Formula	Case	Functional	Remark	Isotropic part of the ⁷⁵As hyperfine interaction [MHz]	Axial component T of the As-75 hyperfine tensor (A∥ = a_iso + 2T) [MHz]
cubic GaAs	vacant Ga site adjacent to a Se dopant on an As site, charge 0, spin 1, about Cs symmetry, nucleus: As with 4 Ga at 2.45 to 2.47 Å, 4.08 Å from the atom with the most spin, mean of 2 alike	PBEsol on HSE06 geometries	the ground state is unsure; the isotropic part lacks core polarization; in a test radical the isotropic part was over 25% off the all-electron value	7.51	8.23